First-principles data

According to HSE06-D3(BJ)//r2SCAN+rVV10 with a CCSD(T) cluster correction, the etch step (*O)3Ti(OH) + HF(g) + H2O(g) → (*O)3TiF + H2O(g) + H2O(g) (HF replacing OH, with H2O as the proton's relay; Ti in place of the reacting Si atom) on single-silanol-terminated (101) surface of α-cristobalite SiO₂ with a hydroxyl density of 4.9 nm⁻² (simulation cell of 1.63 nm²) (remark: r2SCAN+rVV10 missed its lab check on barriers; a barrierless path may exist; a higher saddle may lie on the way; the saddle covers only a later part of the step; the saddle covers only part of the step) has a backward barrier from the surface-bound products of 0.18 eV.

According to optB88-vdW//rev-vdW-DF2, the reaction SiH4* + Cl* → SiH3* + HCl* on Rh(111) precovered with 6.0 Cl per nm² (1.01 nm² cell) (remark: not checked against measurements; a pose with a barely broken bond is lower; an adsorbed state may be short-lived; it may split as it lands; a bond is so stretched that an adsorbate may be little more than its pieces) has a ΔEr (each adsorbed species calculated separately) of -0.01 eV.

According to LAK on r2SCAN geometries, an In atom (with a share of the trapped electrons; neighbours O at 2.12, 2.20 and 2.20 Å; nearest metal In at 2.88 Å; 5.23 Å from the defect) at interstitial H (charge -1; as a hydroxyl; nearest metals In at 2.5 Å, Ga at 2.5 Å, Ga at 2.6 Å, Zn at 2.6 Å and In at 3.1 Å) in amorphous InGaZnO4 of low density (5.53 g/cm³) (remark: such values missed their lab check, which had only other elements; a learned potential made the glass; metals trap two of the electrons, and in HSE06 such forms are almost never as stable as charge +1; includes a lasting rearrangement of the glass) has a ¹¹⁵In quadrupolar coupling constant C_Q of 401 MHz and an asymmetry parameter of the nuclear quadrupole interaction of 0.68.

At the r2SCAN level, Y-doped tetragonal (P42/nmc) ZrO₂ with Y on 12.5% of cation sites and compensating vacancies on 3.12% of O sites (in-plane lattice fixed to the polar phase's (111) plane at 0% biaxial strain, most stable orientation of this phase, one Zr₂₈Y₄O₆₂ special quasirandom structure) (remark: not checked against measurements; the tetragonal cell is distorted, and is tetragonal only on average) shows a mean optical dielectric constant of 4.90.

According to RPBE-D3//r2SCAN+rVV10, atomic S adsorbed on β-Si3N4(0001) with 6.0 NH2 and 6.0 NH per nm² (coverage 0.67 per nm²) (remark: not checked against measurements; at best metastable, as a reacted form is lower in r2SCAN+rVV10) has an adsorption energy E_ads (negative = exothermic) of -1.92 eV.

According to r2SCAN (VASP), Ge on B's site at the coherent twin boundary on (111) in BP (space group F-43m) (a rotation twin, charge +1) (remark: not checked against measurements; uncertain by about 0.005 eV from the potential step across the fault) has a dopant segregation energy at the site closest to the fault plane, taken from the side of the polar fault with the lower dopant energy, negative values meaning segregation is favored of -0.089 eV.

At the r2SCAN level, vacancy-compensated B-doped Pca2₁ Hf₀.₅Zr₀.₅O₂, B on 6.25% of cation sites and vacancies on 1.56% of O sites (0 GPa, one Hf₁₅Zr₁₅B₂O₆₃ quasirandom supercell, spatially uniform +P to −P switching, tetragonal pathway) (remark: the same calculation in r2SCAN+rVV10 missed its lab check; the tetragonal structure is distorted; real films switch at far lower fields) shows an intrinsic coercive field from the maximum slope of the switching path, forward of 54.6 MV/cm and an Ec (intrinsic, max. path slope, backward) of 25.5 MV/cm.

According to PBEsol, rutile-type TiO₂ with 1 Bi on the Ti sublattice and 1 F on the O sublattice per 8-formula-unit cell (lowest in energy of the arrangements tried, relaxed to σij = 0, Cm space group, indexed on the ideal rutile cell with a ≤ b) (remark: the same calculation in PBEsol on the r2SCAN+rVV10 structure missed its lab check) has an aa component of the electronic dielectric tensor of 6.03, an ε∞ along b of 6.03 and a cc component of the high-frequency dielectric tensor ε∞ of 7.29.